Simulation summary

Crystal	Symmetry	Case	Theory	Density of states within about 0.4 eV of the Fermi energy [states/eV per atom]
Ni4CoFeS8	I-4m2	neutral S monovacancy (V_S) (next to 1 Co and 3 Ni), supercell size: 28 atoms	LDA	0.621
BaLaTe2	P63/mmc	-	vdW-DF2	0.662
RuRh4	C2/m	neutral O interstitial, 30-atom cell	r²SCAN	1.134
TiMo3S4Se4	P3m1	-	HSE06+D3(BJ)	0.050